ωB97M-V//ωB97X-D3(BJ) gives e + TeO$_2$(OH) → O + TeO(OH)+ + 2e (dissociative ionization, gas phase) (remark: not checked against measurements) a thermochemical threshold energy at 0 K of 11.28 eV.

r2SCAN-D4//ωB97X-D3(BJ) gives the gas-phase dissociative ionization e⁻ + FeO(OH) → FeO⁺ + OH + 2 e⁻ (remark: not checked against measurements; a ground state's spin is unsure) a thermochemical threshold energy at 0 K of 12.49 eV.